Simulation summary

H-covered Si(001)-2×1 with rebonded SB steps, reaction Si2H6(g) + H* → SiH3* + SiH4(g) (exchange with a surface group; the molecule's Si atom gives one of its own H atoms to the leaving group, and takes the surface's) at a surface Si atom that is rebonded to a step, 4.73 nm² cell by ωB97M-V//r2SCAN+rVV10 (remark: not checked against measurements) → E_ads before reaction (negative = bound) -0.53 eV, reaction energy from separated reactants to separated products -0.32 eV, reaction energy from separated reactants to adsorbed products, before desorption -0.60 eV, ΔE_des of the gaseous product 0.28 eV
amorphous SiO2 with 4.1 OH per nm², reaction O-H* + SiMe3(OEt) → O-SiMe3* + EtOH (first ligand exchange), 1.45 nm² cell by ωB97M-V//r2SCAN+rVV10 with a CCSD(T) cluster correction (remark: not checked against measurements; one patch of a glass that a learned potential made) → E_ads before reaction (negative = bound) -1.03 eV, reaction energy from separated reactants to separated products -0.50 eV, reaction energy from separated reactants to adsorbed products, before desorption -1.16 eV, ΔE_des of the gaseous product 0.67 eV